Calculated properties

Formula, Symmetry, Method, Result, observed
K1 O10 Sn2 Ta3, No. 123, "r²SCAN, averaged at 300 K", ⟨m_h*⟩ 0.65 mₑ, -
TlTaS3, Pnma, "r²SCAN, averaged at 300 K", ⟨m_h*⟩ 1.27 mₑ, -
As2 In1 O8 Y1, No. 119, "a calculation of effective masses (r²SCAN on HSE06's structure, without spin-orbit coupling)", "⟨m_h*⟩ 3.38 mₑ; DOS effective mass of electrons m_de 0.37 mₑ; minimum directional electron effective mass 0.36 mₑ; effective electron mass m_n* in the direction of largest mass 0.39 mₑ; energy of the next band above the CBM at the same k-point, relative to the CBM 2.97 eV; DOS effective mass m_d* for holes 5.63 mₑ", -
Pb2MoO5, C2/m, "PBEsol, averaged at 300 K", ⟨m_h*⟩ 2.27 mₑ, -
H6 K2 Ru1 Sn1, No. 225, "a calculation of effective masses (r²SCAN on HSE06's structure, without spin-orbit coupling)", "⟨m_h*⟩ 0.52 mₑ; DOS effective mass of electrons m_de 4.29 mₑ; minimum directional electron effective mass 0.30 mₑ; effective electron mass m_n* in the direction of largest mass 0.30 mₑ; energy of the next band above the CBM at the same k-point, relative to the CBM 0.76 eV; DOS effective mass m_d* for holes 0.99 mₑ", -
Ge1 I2 La2, No. 166, "r²SCAN+D4, averaged at 300 K", ⟨m_h*⟩ 1.31 mₑ, -
Fe1 Li1 O2, No. 227, "r²SCAN+U, averaged at 300 K", ⟨m_h*⟩ 2.92 mₑ, -
Bi1 F5, No. 87, "r²SCAN, averaged at 300 K", ⟨m_h*⟩ 16.29 mₑ, -
anatase TiO2, I41/amd, "a calculation of effective masses (r²SCAN on HSE06's structure, without spin-orbit coupling)", "⟨m_h*⟩ 1.71 mₑ; DOS effective mass of electrons m_de 0.94 mₑ; minimum directional electron effective mass 0.46 mₑ; effective electron mass m_n* in the direction of largest mass 4.25 mₑ; energy of the next band above the CBM at the same k-point, relative to the CBM 0.72 eV; DOS effective mass m_d* for holes 4.25 mₑ", "hole mass 0.8 m_e (anatase), electron mass 1 m_e (anatase, smallest effective mass, slightly oxygen-deficient)"
As2 Ge1 S1, No. 31, "r²SCAN+rVV10, averaged at 300 K", ⟨m_h*⟩ 0.44 mₑ, -
sulvanite Cu3NbS4, P-43m, "r²SCAN, averaged at 300 K", ⟨m_h*⟩ 0.98 mₑ, -
CuFeS2, I-42d, "r²SCAN+rVV10, averaged at 300 K", ⟨m_h*⟩ 1.01 mₑ, -
Ba1 Bi2 Li2 Sr1, No. 164, "r²SCAN+rVV10, averaged at 300 K", ⟨m_h*⟩ 0.24 mₑ, -
In2HfS5, P-3m1, "r²SCAN+rVV10, averaged at 300 K", ⟨m_h*⟩ 2.40 mₑ, -
β-AgGaO₂, -, "r²SCAN, averaged at 300 K", ⟨m_h*⟩ 6.35 mₑ, -
Cl1 Ga1 Se1, No. 186, "a calculation of effective masses (r²SCAN on HSE06+D3's structure, without spin-orbit coupling)", "⟨m_h*⟩ 1.30 mₑ; DOS effective mass of electrons m_de 0.23 mₑ; minimum directional electron effective mass 0.16 mₑ; effective electron mass m_n* in the direction of largest mass 0.53 mₑ; energy of the next band above the CBM at the same k-point, relative to the CBM 0.56 eV; DOS effective mass m_d* for holes 2.32 mₑ", -
Cl1 Ga1 Hf1 S4, No. 59, "r²SCAN+rVV10, averaged at 300 K", ⟨m_h*⟩ 0.73 mₑ, -
Al1 Ge1 Se1, No. 166, "r²SCAN, averaged at 300 K", ⟨m_h*⟩ 0.41 mₑ, -
Mg1 Na1 Sb1, No. 129, "a calculation of effective masses (r²SCAN on HSE06's structure, without spin-orbit coupling)", "⟨m_h*⟩ 0.49 mₑ; DOS effective mass of electrons m_de 1.10 mₑ; minimum directional electron effective mass 0.39 mₑ; effective electron mass m_n* in the direction of largest mass 0.50 mₑ; energy of the next band above the CBM at the same k-point, relative to the CBM 0.25 eV; DOS effective mass m_d* for holes 2.70 mₑ", -
Bi1 Li5 O5, No. 12, "a calculation of effective masses (r²SCAN on HSE06's structure, without spin-orbit coupling)", ⟨m_h*⟩ 1.37 mₑ; lowest hole effective mass in any crystal direction 0.65 mₑ; m_h* along the heaviest direction 4.12 mₑ; DOS effective mass m_d* for holes 2.55 mₑ; energy separation between the highest and second-highest valence bands at the VBM k-point 0.63 eV; minimum energy spacing between the highest and second-highest valence bands near the band edge 0.12 eV, -
Fe1 Hf1 Te1, No. 216, "r²SCAN+rVV10, averaged at 300 K", ⟨m_h*⟩ 1.10 mₑ, -
Hf1 S4 Sr1 Tl2, No. 15, "r²SCAN+rVV10, averaged at 300 K", ⟨m_h*⟩ 0.35 mₑ, -
O6 Sn1 Te1 Zn1, No. 149, "a calculation of effective masses (r²SCAN on HSE06's structure, without spin-orbit coupling)", "⟨m_h*⟩ 3.84 mₑ; DOS effective mass of electrons m_de 0.26 mₑ; minimum directional electron effective mass 0.26 mₑ; effective electron mass m_n* in the direction of largest mass 0.29 mₑ; energy of the next band above the CBM at the same k-point, relative to the CBM 4.38 eV; DOS effective mass m_d* for holes 12.72 mₑ", -
CsSnI3, P4/mbm, "r²SCAN, averaged at 300 K", ⟨m_h*⟩ 0.093 mₑ, -